| compound | system | theory | remark | result |
|---|---|---|---|---|
| two-dimensional GeSe monolayer with the SnS-type lattice | at +4% biaxial strain, relaxed from a polar start | LDA | not checked against measurements | valence band maximum with respect to the top-surface vacuum level -5.041 eV; energy of the conduction band bottom with the top-side vacuum level set to zero -3.886 eV |
| initially bare Si0.5Ge0.5(100), with buckled dimers (p(2×2)), after adsorbing 3.3 HCl per nm² | 1.23 nm² cell | r2SCAN+rVV10 | from a provisional projection; one random arrangement of the alloy | mean back-bond ICOHP before the modification step for surface silicon that takes up 1 added Cl (only bonds to germanium and silicon that remain intact) -5.56 eV; average ICOHP per intact back bond to Ge or Si on the modified surface, for surface Si coordinated by 1 added Cl -5.29 eV |
| monoclinic Ga2O3 | interstitial Ga (Ga_i), net spin 0 μB at charge +3 and 1 μB at charge +2 | r²SCAN | one charge is never the lowest (negative U); the host also self-traps holes; such values missed their lab check | luminescence band width at 0 K for capture of a hole by the defect with charge +2 0.60 eV |
| a-SiO2 (4.1 OH/nm²) | C atom (in a molecule with no bond to the surface; bonded to O and Mo; one of 6 alike) of intact adsorbed Mo(CO)6, coverage 0.69 per nm² | HSE06 ΔSCF on r2SCAN+rVV10 geometries | its lab check passed, but had no case like this; one small patch, and a learned potential made the glass; the surface is metastable, as it has a lower form | E_B(C 1s) (adsorbate-free surface E_vac = 0, calibrated to one experimental line) 293.16 eV |